[DFT (LDA)] PtGaAlIn6O8 [F-43m]: energy of mixing ΔE_mix (reference states: In6Ga2PtO8 and In6Al2PtO8, both in space group Fm-3m) = -0.050 meV per atom